r²SCAN+D3(BJ) gives a two-dimensional (2D) nanosheet of ordered GaSe0.5S0.5 in P-3m1 (1 monolayer) (remark: doubtful) an ionization potential of 6.16 eV. In the lab, AlSb (zincblende, F-43m) shows an electron affinity of 3.65 eV. PBEsol predicts that a (100)-oriented surface of AlSb in P42/mnm (film 7.5 angstroms in thickness) has an electron affinity of 4.57 eV. r2SCAN gives Ti substituting for Nb (next to 2 Nb, 4 Ni and 6 Rh) in NbRhNi in Amm2 (8.33% Ti) a density of states within about 0.4 eV of the Fermi level of 0.659 states/eV per atom. In experiments on BiPO4 (monoclinic, P21/c), the formation enthalpy is -2.026 eV/atom. MACE-MPA-0+D3(BJ) (machine-learned potential) gives BiPO4 in Cmcm a formation energy of -2.20 eV per atom. HSE06 gives a (110)-oriented film of Zr4N (slab thickness of about 11 Å) a calculated band gap of 0.00 eV. MGGAC gives Mg4Cu2AuGe in C2/m a density of states within about 0.4 eV of the Fermi level of 0.266 states/eV per atom. r2SCAN predicts that the S_N defect (site 2 of 2) in ζ-Ti4N3 (1 out of 12) has a lattice constant a of 3.034 Å, a lattice constant c of 29.16 Å, a mean distance from the doped site to its 6 nearest neighbours of 2.277 Å and a change in volume per atom of 3.666 %. HSE06 gives a (001)-oriented surface of Cu4MnSe4 in I-42m (film 11.1 angstroms in thickness) (remark: doubtful: this k-mesh is coarse for a metal) a work function of 4.76 eV. PET-MAD-S 1.6 (machine-learned potential) predicts that Ta2WTiC4 in I-4m2 has a shear modulus (Hill average) of 160.4 GPa, a Young's modulus (Hill average) of 401.4 GPa, an elastic constant C11 of 632.8 GPa, an elastic constant C12 of 94.45 GPa, an elastic constant C13 of 83.29 GPa and an elastic constant C33 of 630.6 GPa. r2SCAN predicts that the Br_Se defect (next to 3 Ta) in a sheet of VTaCSe2 (with 12.5% bromine) has a height between the outermost atoms of 5.708 Å, a mean distance from the doped site to its 3 nearest neighbours of 2.697 Å and a change in area per atom of 1.108 %. PBEsol predicts that the Co_Fe defect (site 2 of 2) in Fe4Pt3Ni7 in P4/mmm (with 25% cobalt) has a density of states within about 0.4 eV of the Fermi level of 1.205 states/eV per atom, a spin polarisation near the Fermi level of -46.96 %, a net spin moment of the cell of 15 μB and a largest spin moment on one atom of 2.711 μB. MACE-MPA-0+D3(BJ) (machine-learned potential) gives the neutral V_Hg defect in Hg2SO4 in P2/c (pure-element reservoirs, 28-atom supercell) a formation energy of 2.23 eV.